According to DFT (LDA), Ag2TeBr6 (R-3, no. 148) (R3-ordered, unlike-pair fraction 33%) (remark: doubtful: it includes the strain energy of another functional's geometry) has an energy relative to the R-3 order with 67% unlike pairs of 108.6 meV/atom.